DFT results

PET-OMat-S (machine-learned potential) predicts that the (110) Ti5Pt4Pd surface (space group P4/mmm, tetragonal) (thickness t = 3.9 Å) has a surface energy γ of 1.90 J m⁻².
PBEsol gives Zr4ZnSb (space group P4/mcc, tetragonal) (remark: without LO-TO splitting) a top zone-centre optical mode of 258 cm⁻¹.
vdW-DF predicts that the (11-20) surface of Pt3Cu4 (space group R3m) (6.7 Å film) has a work function of 4.53 eV.
HSE06 gives the (10-10) surface of Ti3ZnN (space group P63/mmc) (19.6 Å film) (remark: doubtful: it includes the strain energy of another functional's geometry) a surface energy γ of 2.16 J m⁻².
r²SCAN predicts that a neutral H interstitial in Sc4CSb2 (space group I4/mmm) (35-atom cell) has a maximum host-atom displacement Δr_max of 0.245 angstrom.
r²SCAN gives La5Ir2 (space group C2/c, monoclinic) a unit-cell parameter a of 17.05 angstrom, a length of lattice vector b of 6.843 angstrom, a lattice constant c of 7.378 angstrom, a mass per unit volume of 8.367 g/cm3, an average nearest-neighbor distance of 2.854 angstrom and a conventional unit cell angle β of 95.52 °.
r²SCAN predicts that a (11-20) film of PdNi (about 8 Å thick) has a calculated energy gap of 0.00 eV.
PBEsol predicts that the point defect Sn_{Al} (site 4 of 5) in TiCuAl5 (space group R3m, rhombohedral) (substitution level 1/20) has a D(E) averaged from about 0.4 eV below to about 0.4 eV above EF of 0.593 states/eV per atom.
r²SCAN predicts that ZnCdHg2Te4 (space group P-42m, tetragonal) has an average volume per atom of 33.6 Å3/atom.
PBEsol+SOC gives the (110) Co4Ni surface (space group I4/m, tetragonal) (thickness t = 3.9 Å) a surface energy γ of 3.08 J m⁻².
r²SCAN predicts that Ba3Ga2Ge2 (space group Immm) has a unit-cell parameter a of 4.334 angstrom, a length of lattice vector b of 5.086 angstrom, a lattice constant c of 19.82 angstrom, a mass per unit volume of 5.295 g/cm3, an average nearest-neighbor distance of 2.948 angstrom and a minimum atomic pair distance r_min of 2.472 angstrom.
rVV10 gives a sheet of YHBrI (space group P63mc) (2 layers) an energy of cleavage of 0.31 J m⁻².
HSE06 gives the (11-20) InAl3As2Sb2 surface (space group P3m1, trigonal) (thickness t = 6.4 Å) a calculated energy gap of 1.19 eV.
MACE-MPA-0 (machine-learned potential) predicts that Mg4As3P5 (space group P1, triclinic) has a compression modulus of 55 GPa.
PBEsol gives the (100) MgMnP surface (space group P4/nmm, tetragonal) (thickness t = 9.3 Å) a surface energy γ of 1.49 J m⁻².
TPSS predicts that CsRbK2PdPtTe4 (space group P1, triclinic) has a hole conductivity effective mass (directional harmonic mean) of 0.723 m_e.